With LAK with a full core hole on r²SCAN geometries, we obtain for an O atom (neighbours Ga at 1.89 Å (which has 4 O), Zn at 1.94 Å (4 O), In at 2.17 Å (5 O), Zn at 2.21 Å (4 O)) in amorphous InGaZnO4 of low density (5.24 g/cm³) (defect-free, quenched sample 1, 1 eV broadening, energy scale calibrated to ZnO's measured peak) (remark: not checked against measurements; a learned potential made the glass) a X-ray absorption cross section at the single peak of the oxygen K edge of 1.41 Mb.
Calculations on the reaction [C5H13O2Si]* + Ru(tmm)(CO)3 → [C5H13O2Si]Ru(tmm)(CO)2* + CO (Ru(tmm)(CO)3 = tricarbonyl(trimethylenemethane)ruthenium) at a full inhibitor layer of trimethoxy(propyl)silane (bound by Si(nPr)(OMe)3 + H* → SiC5H13O2* + CH4O; 2.0 per nm²) on amorphous TiO2 with 4.1 OH per nm² (1.46 nm² cell) with ωB97M-V//r²SCAN+rVV10 (remark: not checked against measurements; an unconfirmed saddle; one patch of a glass that a learned potential made) yield a TS energy relative to separated reactants of 0.87 eV and an activation barrier from the adsorbed state of 1.59 eV.
Calculations on an O atom (bonded to 2 In and 1 Zn; 3.00 Å from the defect) at an O vacancy (charge +2; the missing O was bonded to 1 In, 1 Ga and 2 Zn; nearest metals In at 2.4 Å, Zn at 2.5 Å, Zn at 2.8 Å, Ga at 3.0 Å and Ga at 3.3 Å) in amorphous In-Ga-Zn oxide (In:Ga:Zn = 1:3:2) with r2SCAN meta-GGA (remark: such values missed their lab check; a learned potential made the glass) yield a C_Q (e²qQ/h) of ¹⁷O of -4.96 MHz and an asymmetry ηQ of the quadrupole coupling tensor of 0.80.
Calculations on the gas-phase dissociative ionization e⁻ + GaCl2(NMe2) → GaCl2 + NMe2⁺ + 2 e⁻ with B2GP-PLYP-D3(BJ)//ωB97X-D3(BJ) (remark: not checked against measurements; a ground state's spin is unsure; the ion is taken intact, though it has a lower isomer) yield an Eth (thermochemical, 0 K) of 12.05 eV.